Simulation summary

hexagonal GaN, Pd interstitial defect, in the growth that favours it most, with chemical potentials relative to the elements of -1.05 eV for Pd
functional: r²SCAN with HSE06 band edges
remark: a lower state may be missing; not checked against measurements
formation energy with Fermi level at valence band top (charge +2): 5.25 eV
formation energy with Fermi level at valence band top (charge +1): 6.07 eV
formation energy with Fermi level at valence band top (charge 0): 7.27 eV
formation energy with Fermi level in mid gap: 7.27 eV